formula	system	theory	remark	result
HfO2/SiO2 on Si0.75Ge0.25(001) strained to Si	interstitial H (charge -1; 2.0 Å into the amorphous SiO2 from the Si0.75Ge0.25/SiO2 interface at the channel's lower face; nearest its centre are H at 0.0 Å, Si at 1.5 Å and O at 2.5 Å) in a stack	PBEsol on HSE06 geometries	atoms' shifts narrowly missed their lab check; one small model of the interface; the alloy is an ordered stand-in; atoms move off their sites	defect-induced initial-state Si 2p core-level shift for one atom 1.5 Å from the defect center -1.37 eV; defect-induced chemical shift of the oxygen 1s binding energy (initial state, one atom, 3rd highest value among 3 environments at 2.5 Å from the defect centre) -0.43 eV; initial-state O 1s core-level shift (CLS) in binding energy due to the defect for a single atom at 2.5 Å from its centre (2nd highest in value of 3 inequivalent sites there) -0.34 eV; initial-state contribution to the defect-induced O 1s binding-energy shift ΔEB of an individual atom 2.5 Å from the defect center (algebraically largest of 3 distinct shifts at that distance) -0.19 eV; defect-induced initial-state O 1s core-level shift for one atom 2.6 Å from the defect center -2.00 eV; defect-induced initial-state O 1s core-level shift for one atom 2.8 Å from the defect center -0.45 eV
a-SiO2-coated a-InGaZnO4 (model structure 2)	O vacancy (charge +2; 5.7 Å into the amorphous SiO2 from the interface; nearest its centre are Si at 1.9 Å, O at 1.9 Å and O at 2.0 Å) in a stack	PBEsol on HSE06 geometries	atoms' shifts narrowly missed their lab check; one small model of the interface; atoms move off their sites	defect-induced initial-state Si 2p core-level shift for one atom 1.9 Å from the defect center 2.25 eV; defect-induced initial-state O 1s core-level shift for one atom 1.9 Å from the defect center 1.99 eV; defect-induced initial-state O 1s core-level shift for one atom 2.0 Å from the defect center 3.79 eV; defect-induced initial-state O 1s core-level shift for one atom 2.4 Å from the defect center 1.55 eV; defect-induced initial-state O 1s core-level shift for one atom 2.5 Å from the defect center 1.92 eV; defect-induced initial-state O 1s core-level shift for one atom 2.6 Å from the defect center 1.67 eV
Si3N4 on the polar faces of Al0.25Ga0.75N	Si dangling bond (backed by three N) (charge +1; 4.9 Å into the amorphous Si3N4 from the interface at the N face (000-1) of Al0.25Ga0.75N; nearest its centre are Si at 0.0 Å, N at 1.6 Å and N at 1.6 Å) in a stack	PBEsol on HSE06 geometries	atoms' shifts narrowly missed their lab check; one small model of the interface	defect-induced initial-state Si 2p core-level shift for one atom 3.2 Å from the defect center 0.56 eV; defect-induced initial-state N 1s core-level shift for one atom 3.2 Å from the defect center 0.43 eV; initial-state N 1s core-level shift (CLS) in binding energy due to the defect for a single atom at 3.6 Å from its centre (lower in value of 2 inequivalent sites there) 0.40 eV; defect-induced initial-state N 1s binding-energy shift for one atom 3.6 Å from the defect center (higher-valued of 2 site types at that distance) 0.53 eV